Formula	Symmetry	Case	Functional	Result
sillenite-type Bi12TiO20	-	carriers: electrons	HSE06	min[E_CB2(k) − E_CB1(k)] near the conduction band edge (HSE06, no SOC, up to 5 eV) 0.00 eV
YGeAsO6	P312	-	r2SCAN	total magnetic moment per atom 0.0 μB per atom
K2NiF4-type Ba2ZrO4	-	-	r2SCAN+rVV10	modulus of elasticity in shear 60 GPa; tensile modulus 156 GPa
Ca2ScIn2GaO8	Cm	-	HSE06	volume per atom 13 Å³/atom